Task: estimate the WC result for Nb6AlSn (Pm-3) (remark: doubtful: it includes the strain energy of another functional's geometry).
Answer: ΔH_mix relative to Nb3Al (Pm-3n) and Nb3Sn (Pm-3n) 7.462 meV atom⁻¹

Task: estimate the DFT (PBEsol) result for a (100) slab of Co2Pt (Pnma) (film thickness 10.3 Å).
Answer: net spin moment 1.33 μB per atom

Task: estimate the BEEF-vdW result for the (10-10) surface of Y2CuAl3 (P63/mmc) (14.3 Å film).
Answer: DOS within ~0.2 eV of EF 0.730 states/eV per atom

Task: estimate the DFT-LDA result for a 2D form of Sn3S4Se2 (C2/m) (layer number N = 1).
Answer: calculated VBM–CBM gap 0.90 eV

Q: What does HSE06 hybrid DFT give for Ge2BiNbO6 (P1)?
A: The calculated VBM–CBM gap is 2.95 eV.

Q: What does HSE06 hybrid DFT give for NaInSi2O6 (C2/c)?
A: The calculated VBM–CBM gap is 5.58 eV.

Q: What does optB88-vdW give for Ga at the Zn position (site 2 of 2) in TaPt4Zn3 (P4/mmm) (x_Ga = 16.7%)?
A: The DOS within ~0.4 eV of EF is 0.357 states/eV per atom.

Task: estimate the LDA+U result for Zn2CrAl3O8 (R-3m).
Answer: highest spin moment of any atom 2.967 μB